crystal & symmetry & case & functional & remark & result \\
\hline
BaTe3 & P-421m & Br on Te's site, site 4e at 0.2 0.7 0.5, in the growth that favours it most & r²SCAN+rVV10 with HSE06 band edges & - & E_form at the VBM (q = +1) 0.12 eV; E_form at the VBM (q = 0) 1.00 eV; E_form at the VBM (q = -1) 2.03 eV \\
HgZn3Se4 & Pmn21 & Hg vacancy, in the growth that favours it most & r²SCAN+rVV10 with HSE06 band edges & further charges may be stable & E_form at the VBM (q = +2) 1.84 eV; E_form at the VBM (q = +1) 2.81 eV; E_form at the VBM (q = 0) 2.21 eV; E_form at the VBM (q = -1) 2.33 eV; E_form at the VBM (q = -2) 2.91 eV \\